Calculated properties

Formula; Space group; Case; Theory; Remark; Result
gas-phase dissociation Ni(vtms)(CO)3⁺ → Ni(vtms)(CO)2⁺ + CO; -; vtms: vinyltrimethylsilane; ωB97M-V//ωB97X-D3(BJ); "not checked against measurements; far from the other functionals; the double hybrid and the other functionals disagree"; dissociation energy at 0 K 0.63 eV
the reaction Ru(cymene)(chd)* → Ru(cyclo[C(CH(CH2)(CH3))CHCHC(CH3)CHCH])(chd)* + H* on Ru(10-15) precovered with 11.8 H per nm²; -; 1.69 nm² cell, chd: 1,3-cyclohexadiene, cymene: p-cymene; optB88-vdW//rev-vdW-DF2; "the same calculation in rev-vdW-DF2 missed its lab check on clean surfaces' barriers; an adsorbate's ring lies on the surface, and has nearly left its metal; an adsorbed state may be short-lived; it may split as it lands; the barrier may be far too high, as the path may not begin at the reactant's lowest pose"; activation barrier from the adsorbed reactant 1.20 eV
hydroxyl-covered monoclinic HfO₂(1̄11) with OH densities of 2.3 nm⁻² (terminal) and 2.3 nm⁻² (bridging); -; Hf atom (bonded to 12 C) of intact adsorbed HfCp2Me2, coverage = 0.76/nm2; PBEsol ΔSCF on r²SCAN+rVV10 geometries; "not checked against measurements; less sure for a transition metal in a compound"; core-level Hf 4f7/2 binding-energy shift (relative to Hf bonded to 12 C in gaseous HfCp2Me2) -0.02 eV
amorphous In-Ga-Zn-O (In:Ga:Zn = 2:3:1); -; "In atom (bonded to 6 O; 3.77 Å from the defect) at interstitial H (charge +1; as a hydroxyl; nearest metals Zn at 2.5 Å, In at 2.7 Å, Zn at 2.7 Å, In at 2.8 Å and Ga at 3.1 Å)"; LAK on r²SCAN geometries; "such values missed their lab check, which had only other elements; a learned potential made the glass; includes a lasting rearrangement of the glass"; quadrupole coupling C_Q of ¹¹⁵In -242 MHz
a-In-Zn-O (cation ratio In:Zn = 1:2); -; "O atom (neighbours In at 2.14 Å (which has 5 O), In at 2.14 Å (6 O), In at 2.16 Å (6 O); 2.52 Å from the defect) at interstitial H (charge -1; as H on metal; nearest metals Zn at 1.6 Å, In at 2.2 Å, Zn at 2.4 Å, In at 3.1 Å and Zn at 3.1 Å)"; HSE06 on r²SCAN geometries; "such values missed their lab check; a learned potential made the glass; usually not the lowest form at this charge; the sign means little, as η is near 1"; "quadrupole coupling C_Q of ¹⁷O -6.35 MHz; field-gradient asymmetry η 0.99"
SiH₃Cl* → SiH₃* + Cl*, Co/Si-terminated CoSi(100), 3.2 Me-amd nm⁻² precoverage; -; 1.56 nm² cell, Me-amd: N,N'-dimethylacetamidinate; rev-vdW-DF2; "this method missed its lab check on clean surfaces' barriers; the layer has a lower arrangement that the search missed; the clean surface's cell may differ in width"; energy of the transition state less that on the clean surface, both relative to the gas 1.24 eV
initially unpassivated palladium (111) surface with fluorine adsorbed to an areal density of 30.5 atoms/nm²; -; reaction HF(g) → F(surface) + 1/2 H2(g), 0.79 nm² slab cell; rev-vdW-DF2//r²SCAN+rVV10; "r2SCAN+rVV10 missed its lab check; a rebuilt layer, which a real surface needn't reach; its electronic state is in doubt; r2SCAN+rVV10's magnetism here may be an artefact"; mean reaction energy (from zero up to this coverage) 0.88 eV
GaN (101̄0) face with all top gallium sites singly occupied by NH₂ and all top nitrogen sites singly occupied by hydrogen; -; "N atom (in H3N2; bonded to 2 H and N; accepting an H bond from N, donating an H bond to N) of the adsorbed product of the step NH2* + N2H4 → NHNH2* + NH3, coverage = 1.01/nm2"; PBEsol ΔSCF on r²SCAN+rVV10 geometries; "its lab check passed, but had no case like this; the product may have lower forms"; "core-level N 1s binding energy (from the vacuum level of the adsorbate-free surface, calibrated to one measured line) 403.81 eV; core-level N 1s binding-energy shift (relative to the substrate's own line) 2.58 eV"
excess oxygen atom in a-Ti₆₀Ni₄₀; -; results from individual cells averaged; r²SCAN on a learned potential's geometries; "a learned potential made the glass; too high, as those sites weren't relaxed in DFT"; median energy of its other sites above the most stable 2.00 eV
a-In-Ga-O (cation ratio In:Ga = 3:1); -; "O atom (bonded to 3 In; 3.36 Å from the defect) at an O vacancy with one H 2.3 Å away (charge -1; as H on metal; the missing O was bonded to 4 In; the metals nearest to the vacant site are Ga at 1.6 Å, In at 2.2 Å, In at 2.3 Å, In at 2.6 Å and In at 3.7 Å)"; HSE06 on r²SCAN geometries; "such values missed their lab check; a learned potential made the glass; it may ionize in a larger cell; metals trap two of the electrons, and in HSE06 such forms are almost never as stable as charge +1"; quadrupole coupling C_Q of ¹⁷O 4.14 MHz
an extra C atom in amorphous W4N; -; mean over cells, without zero-point energy; r²SCAN; "not checked against measurements; the glass itself settled at a site, which makes this unsure; a cell of the glass isn't fully settled; a most stable site has a host atom moved to another place, and a lower one may have been missed; a learned potential made the glass"; solution energy at the most stable site (per atom, from diamond) -0.84 eV
corundum (Al₂O₃); -; Cr_Al center, charge +2, spin 1/2, about C1 symmetry, nucleus: Cr with 6 O at 1.68 to 1.98 Å, part of the defect and with the most spin; DD-PBE0 on HSE06 geometries; -; net spin on the atom (in its Voronoi cell) 1.172 electrons
amorphous In-Ga-Zn-O (In:Ga:Zn = 1:3:2); -; O atom (bonded to 1 In, 1 Ga and 2 Zn at 1.83 to 2.22 Å), defect-free, melt-quenched sample 6; r²SCAN; "such values missed their lab check; a learned potential made the glass"; "quadrupole coupling C_Q of ¹⁷O -4.22 MHz; field-gradient asymmetry η 0.10"
reaction Si(OH)F₂-OSi(OH)₃ + HF + H₃PO₄ (aq, Si-O cleavage, SiO₂ cluster model); -; 3 more waters included explicitly, 1 mol dm⁻³ etchant with its components already associated, proceeds associatively, not by the lowest path found; PBE0-D3(BJ)/SMD//B3LYP-D4; this method missed its lab check; Gibbs energy barrier at 25 °C (largest rise from the reactants or any minimum reached first) 35.7 kJ/mol
the aqueous cleavage of the Ge-H bond of GeH2(GeH3)-H (a cluster model of germanium) by HF with H3O⁺; -; 3 further explicit waters, etchant at 1 mol/L, its parts already together, direct path with no adduct; ωB97M-V/SMD//B3LYP-D4; "this method missed its lab check; ωB97M-V's barriers for Ge and SiGe are far above those from measured etch rates"; "gas-phase electronic part of the Gibbs energy barrier at 25 °C 77.8 kJ/mol; continuum solvation part of the Gibbs energy barrier at 25 °C 7.6 kJ/mol; zero-point part of the Gibbs energy barrier at 25 °C 0.2 kJ/mol; thermal enthalpy part of the Gibbs energy barrier at 25 °C 1.9 kJ/mol; entropic (-TΔS) part of the Gibbs energy barrier at 25 °C 47.0 kJ/mol"
bixbyite In₂O₃; -; Ga_In-Mo_In complex, charge +1, spin 1, on the In site with 6 O at a mean 2.18 Å and the In site with 6 O at a mean 2.19 Å, about C1 symmetry, nucleus: In with 6 O at 2.11 to 2.28 Å, 3.38 Å from the atom with the most spin; HSE06; the isotropic part lacks core polarization; "isotropic ¹¹⁵In hyperfine coupling a 70.5 MHz; axial ¹¹⁵In hyperfine coupling b (A∥ = a + 2b) 1.15 MHz"
Ge(001)-2×1 surface without adsorbates; -; band of the bend of GeH bonded to three Ge (2 modes per cell) at the reacting site after the step PH3(g) → PH2* + H* (at the two atoms of one dimer (bare Ge and bare Ge)), 2.6 nm² per periodic cell; r²SCAN+rVV10; the product may have lower forms; "harmonic wavenumber (intensity-weighted mean) 566 cm-1; harmonic wavenumber with D in place of H 404 cm-1"
tetragonal (P4mm) BaTiO₃(001) sandwiched between short-circuited Pt(001) electrodes; -; 17 cation planes thick, ending in BaO, fcc Pt strained to fit the film, abrupt single-domain model, with La in place of all the outermost cations at its top interface, polarized away from the top interface, reached by spontaneous reversal from the opposite polarity; RPBE on r²SCAN+rVV10 geometries; the same calculation in HSE06 missed its lab check; "electron barrier (interface that the polarization points away from) 0.94 eV; electron barrier (interface that the polarization points toward) 1.04 eV; hole barrier (interface that the polarization points away from) 0.97 eV; hole barrier (interface that the polarization points toward) 0.87 eV"
Ge–N bond breaking by OH⁻(aq) in the GeF₃-NH₂ cluster model of an oxidized Ge nitride surface; -; 3 added explicit waters, c(etchant) = 1 mol/L, along the associative path; r²SCAN-D4/SMD//B3LYP-D4; this method missed its lab check; "Gibbs energy of the fourth transition state relative to the separated reactants (Ge-N breaks, 25 °C) -92.1 kJ/mol; Gibbs energy of the product complex relative to the separated reactants (25 °C) -120.4 kJ/mol"
second transition state in the aqueous cleavage of the Si-Si bond of SiH(OH)2-SiH3 (a cluster model of silicon) by water (helped by NH3); -; "3 further explicit waters, etchant at 1 mol/L, associative path; at this point: H transfer"; ωB97M-V/SMD//B3LYP-D4; -; "Si-Si Wiberg bond order (bond to the leaving group) 0.90; intrinsic atomic orbital charge on the central Si 1.22 e; intrinsic atomic orbital charge on the leaving Si 0.28 e"
In–N bond oxidation in InCl₂(H₂O)-NH₂ (InN cluster model) by aqueous Br₂; -; 1 M etchant, +3 explicit H2O, multi-step oxidation; ωB97M-V/C-PCM//B3LYP-D4; "this method missed its lab check; rough, as its top isn't a saddle; the metal has fewer neighbors than in many solids, so may react far more easily than its film; the metal may hold too few waters; ωB97M-V's barriers on metals are below measured ones"; "Gibbs energy barrier at 25 °C (largest rise from the reactants or any minimum reached first) 65.8 kJ/mol; log10 of the Eyring rate per bond in s⁻¹ (25 °C, 1 mol/L of etchant) 1.3"
monoclinic-phase ZrO₂(1̄11) without adsorbates; -; one impact of a neutral 25 eV Ar atom, incidence along the surface normal, impact parameter 0.79 Å with respect to O at 1.2 Å depth and 1.61 Å with respect to Zr at 1.2 Å depth, surface temperature 0 K, depth counted downward from the top host atom; r²SCAN molecular dynamics; one trajectory, not a mean; "depth of the projectile (at 34.8 fs) 0.32 Å; depth of the projectile (at 51.6 fs) 0.70 Å; depth of the projectile (at 115.3 fs) 0.03 Å; depth of the projectile (at 152.6 fs) -1.12 Å; depth of the projectile (at 188.5 fs) -2.29 Å; depth of the projectile (at 225.1 fs) -3.47 Å"
SiO₂(101) (α-cristobalite) terminated by 2.4 OH and 2.4 trimethylsilyloxy groups per nm²; -; "band of the rock of CH3 bonded to Si (mixed with the antisymmetric Si-C stretch of CH3 bonded to Si; motion of the slab's own bonds; the 2nd highest in wavenumber of 3 such; 5 modes per cell) at the reacting site after the step O-H* + HfCl4 → O-HfCl3* + HCl, 1.6 nm² per periodic cell"; r²SCAN+rVV10; "not checked against measurements; one of several forms of this termination; the product may have lower forms; less sure, as it couples to atoms that were held"; infrared intensity (per cell, field normal to the surface) 39 km/mol
Ga₂O₃ in the amorphous state; -; O atom (neighbours Ga at 1.86 Å (which has 4 O), Ga at 1.86 Å (4 O), Ga at 1.93 Å (4 O)), defect-free, melt-quenched sample 6; LAK ΔSCF on r²SCAN geometries; "not checked against measurements; a learned potential made the glass"; core-level O 1s binding-energy shift (relative to its element's mean in the defect-free film) 0.64 eV
4H-SiC; P6₃mc; Cd_Si center, 4H polytype, charge 0, spin 1, on the hexagonal site of Si, about Cs symmetry, nucleus: Si with 4 C at 1.86 to 1.89 Å, 1.86 Å from the atom with the most spin; r²SCAN on HSE06 geometries; the isotropic part lacks core polarization; "isotropic ²⁹Si hyperfine coupling a 9.80 MHz; axial ²⁹Si hyperfine coupling b (A∥ = a + 2b) -0.54 MHz"
the reaction SiH2I2* → SiH2I* + I* on Ni-terminated δ-Ni2Si(100) (axes b < a < c) precovered with 22.9 Ni per nm²; -; 1.05 nm² cell; RPBE//rev-vdW-DF2; "not checked against measurements; it may split as it lands; an adsorbed state may be short-lived"; reaction energy (each species adsorbed separately) -2.31 eV
clean Si(100) surface with the p(2×2) buckled-dimer reconstruction; -; one impact of a neutral 25 eV Ar atom, angle of incidence 75° (normal = 0°), 1.56 Å from Si at the top and 1.55 Å from Si 0.7 Å below the top, 0 K, depth below the topmost host atom, negative for positions above it; r²SCAN molecular dynamics; one trajectory, not a mean; distance from the projectile to its nearest atom (at 180.9 fs) 4.10 Å
SiH₄* + F* → SiH₃* + HF* over Mo(321) at an F precoverage of 10.8 per nm²; -; slab cell with a surface area of 1.11 nm²; rev-vdW-DF2; "this method missed its lab check on clean surfaces' barriers; the layer rearranges into a higher form than its reference, and a lower one may exist"; reverse activation barrier from the separately adsorbed products 1.04 eV
θ-TaN(0001), with a full layer of NH in the places of the next N; -; "Ta atom (in Cl3H2NTa; bonded to N and 3 Cl, and to N of the surface) of the adsorbed product of the step N-TaCl4* + NH2 → N-TaCl3(NH2)* + Cl (earlier: TaCl5 binds at N-H and loses Cl as HCl), coverage 1.12 per nm²"; RPBE ΔSCF on r²SCAN+rVV10 geometries; "its lab check passed, but had no case like this; an idealized termination; the slab is probably too thin, so it may be 0.4 eV off; the product may have lower forms; less sure for a transition metal in a compound"; core-level Ta 4f7/2 binding-energy shift (relative to the substrate's own line) 1.02 eV
aqueous-phase reaction [Cu(H₂O)₆]²⁺ + C₆H₁₅NO₃ → [Cu(C₆H₁₅NO₃)(H₂O)]²⁺ + 5 H₂O; -; ligand, in any protonation state: triethanolamine; PBE0-D3(BJ)/SMD//B3LYP-D4 with 12 explicit outer waters; "the same calculation in ωB97M-V/SMD missed its lab check; the method's mean absolute error on like measurements is 3.3 log units"; log10 of the binding constant at 25 °C 14.5
a-InGaZnO₄ cooled at a rate of 3 × 10¹² K/s; -; "Ga atom (bonded to 5 O; 3.74 Å from the defect) at interstitial H (charge +1; as a hydroxyl; nearest metals In at 2.6 Å, In at 2.6 Å, In at 2.6 Å, Zn at 2.7 Å and Zn at 3.0 Å)"; r²SCAN; "not checked against measurements; a learned potential made the glass; without the cell's charged background, about 0.2 eV higher per unit of positive charge; with the core hole its sign may differ"; "initial-state Ga 1s binding-energy shift (relative to its element's mean in the defect-free film) -0.18 eV; initial-state Ga 1s binding-energy shift (relative to the same atom without the defect) 0.08 eV"
AlSb; F-43m; interstitial H, charge +1, no free-carrier scattering, 1e20 defects/cm³; PBEsol (partly with r²SCAN force constants) + T-matrix and Boltzmann transport; "the same calculation in r2SCAN missed its lab check on dopants that give free carriers; the defect's scattering is probably a little low; rough, as an atom is too loosely held to be harmonic"; "mean phonon-defect scattering rate (0.5 THz) 0.078 ns⁻¹; mean phonon-defect scattering rate (1 THz) 4.0 ns⁻¹; mean phonon-defect scattering rate (1.5 THz) 53 ns⁻¹; mean phonon-defect scattering rate (2 THz) 31 ns⁻¹; mean phonon-defect scattering rate (3 THz) 8.4 ns⁻¹"